First-principles data

| crystal | space group | system | method | remark | result |
|---|---|---|---|---|---|
| AgBaSi | - | (11-20) surface slab, about 11 Å thick (on the ordered crystal's own axes), with Au for the outermost Ag | vdW-DF3-opt1 | - | electronic density of states near the Fermi level (within about 0.2 eV) 0.843 states/eV per atom |
| CuRh<sub>8</sub> | I4/mmm | - | HSEsol | - | electronic density of states near the Fermi level (within about 0.2 eV) 1.102 states/eV per atom |
| ScIBr | P21/m | sheet, 3 layers | DFT-LDA | doubtful: the cells may differ in a second way, such as a distortion that only some of them made, so their differences needn't come from the stated change | electronic density of states near the Fermi level (within about 0.2 eV) 0.712 states/eV per atom |
| GaIn<sub>2</sub>Sr<sub>4</sub> | - | (10-11) surface slab, about 14 Å thick (on the ordered crystal's own axes), with Ca for the outermost Sr | GGA-PBEsol | - | electronic density of states near the Fermi level (within about 0.2 eV) 0.972 states/eV per atom |
| Y3CuGa2Al3 | P-62m | - | vdW-DF2 | - | electronic density of states near the Fermi level (within about 0.2 eV) 0.461 states/eV per atom |
| Mo<sub>3</sub>V<sub>3</sub>Si<sub>2</sub> | R32 | (10-10) surface plane, 3.9 Å film | r²SCAN | - | electronic density of states near the Fermi level (within about 0.2 eV) 0.969 states/eV per atom |
| Pd<sub>2</sub>PtHf | I4/mmm | (1 0 0) surface plane, 4.0 Å film | HSE | - | electronic density of states near the Fermi level (within about 0.2 eV) 0.276 states/eV per atom |
| Mn2IrSi | F-43m | (110) surface, 4.1 Å film | DFT-LDA | - | electronic density of states near the Fermi level (within about 0.2 eV) 0.874 states/eV per atom; spin polarisation in the vicinity of the Fermi level -50.76 %; highest spin moment of any atom 3.864 μ_B |
| CdLu | - | (110) surface slab, about 13 Å thick, with In for the outermost Cd | HISS+SOC | - | electronic density of states near the Fermi level (within about 0.2 eV) 0.556 states/eV per atom |
| Al<sub>3</sub>Ni<sub>2</sub>Mn | P4/mmm | (1 1 0) surface plane, 4.0 Å film | r²SCAN | - | electronic density of states near the Fermi level (within about 0.2 eV) 0.487 states/eV per atom; spin polarisation in the vicinity of the Fermi level -12.89 %; highest spin moment of any atom 3.640 μ_B |
| Hf2Ni4ZnGa | P-3m1 | (11-20) surface, 10.1 Å film | r²SCAN | - | electronic density of states near the Fermi level (within about 0.2 eV) 0.620 states/eV per atom |
| TaGeSb | P4/nmm | (100) surface, 11.1 Å film | GGA-PBEsol | - | electronic density of states near the Fermi level (within about 0.2 eV) 0.569 states/eV per atom |
| Hf2Zn2Ga | Cmmm | - | GGA-PBEsol | - | electronic density of states near the Fermi level (within about 0.2 eV) 0.455 states/eV per atom; Hill shear modulus 71.70 GPa; Young's modulus E in the Hill approximation 180.5 GPa; Poisson's ratio (Voigt–Reuss–Hill average) 0.259; longitudinal wave speed c<sub>L</sub> in a polycrystal 4.458 km/s; shear sound speed (polycrystalline) 2.543 km/s |
| In<sub>3</sub>TiZr<sub>4</sub> | I4/mmm | (1 0 0) surface plane, 10.8 Å film | GGA-PBEsol | - | electronic density of states near the Fermi level (within about 0.2 eV) 1.030 states/eV per atom |
| Sn<sub>6</sub>Co<sub>4</sub>Ca | I-42m | (0 0 1) surface plane, 4.6 Å film | r²SCAN+rVV10 | doubtful | electronic density of states near the Fermi level (within about 0.2 eV) 1.072 states/eV per atom |
| Ga<sub>2</sub>Rh<sub>2</sub>Y | P4/nmm | - | r²SCAN | - | electronic density of states near the Fermi level (within about 0.2 eV) 0.482 states/eV per atom |
| Ga<sub>6</sub>Ti<sub>5</sub>Hf | Immm | (0 0 1) surface plane, 11.9 Å film | GGA-PBEsol | - | electronic density of states near the Fermi level (within about 0.2 eV) 0.803 states/eV per atom |
| TiDyGe | - | (001) surface slab, about 8 Å thick, with Lu for the outermost Dy | HLE17 | - | electronic density of states near the Fermi level (within about 0.2 eV) 0.561 states/eV per atom |
| Pd5Zn4Al | P4/mmm | (110) surface, 8.6 Å film | r²SCAN | doubtful | electronic density of states near the Fermi level (within about 0.2 eV) 0.297 states/eV per atom |
| Y<sub>3</sub>AsS<sub>2</sub> | P-3m1 | - | r²SCAN+SOC | - | electronic density of states near the Fermi level (within about 0.2 eV) 0.363 states/eV per atom |
| ordered Ta<sub>0.5</sub>Nb<sub>1.5</sub>C | Pmn2<sub>1</sub> | (1 0 0) surface plane, 9.2 Å film | DFT-LDA | - | electronic density of states near the Fermi level (within about 0.2 eV) 0.573 states/eV per atom |
| SnIrLa | P-62m | - | GGA-PBEsol | - | electronic density of states near the Fermi level (within about 0.2 eV) 0.635 states/eV per atom |
| NiNbGe | Pnma | (1 0 0) surface plane, 9.4 Å film | vdW-DF3-opt1 | - | electronic density of states near the Fermi level (within about 0.2 eV) 0.934 states/eV per atom |
| Pt<sub>5</sub>Rh<sub>2</sub>Fe<sub>2</sub> | Fmmm | - | GGA-PBEsol | - | electronic density of states near the Fermi level (within about 0.2 eV) 1.107 states/eV per atom; spin polarisation in the vicinity of the Fermi level -1.02 %; highest spin moment of any atom 3.019 μ_B |